First-principles data

Within LAK on r²SCAN geometries, an In atom (bonded to 5 O; 3.57 Å from the defect) at an O vacancy (charge 0; the missing O was bonded to 2 In and 1 Ga; nearest metals Ga at 1.6 Å, In at 1.8 Å, In at 2.4 Å, Ga at 3.4 Å and In at 3.6 Å) in underdense amorphous InGaZnO4 of density 4.75 g/cm³ (remark: such values missed their lab check, which had only other elements; a learned potential made the glass) is found to have a ¹¹⁵In NQCC (C_Q) of 74 MHz.
Within r2SCAN, an In atom (bonded to 5 O at 2.06 to 2.38 Å) in amorphous multicomponent oxide with In, Ga and Zn cations in a mole ratio of 3:1:1 (defect-free, quenched sample 4) (remark: such values missed their lab check, which had only other elements; a learned potential made the glass) is found to have a ¹¹⁵In NQCC (C_Q) of 157 MHz and an EFG asymmetry parameter η of 0.77.
Within LAK on r²SCAN geometries, an In atom (bonded to 6 O at 2.12 to 2.38 Å) in amorphous multicomponent oxide with In, Ga and Zn cations in a mole ratio of 10:1:1 (defect-free, quenched sample 2) (remark: such values missed their lab check, which had only other elements; a learned potential made the glass) is found to have a ¹¹⁵In NQCC (C_Q) of -130 MHz.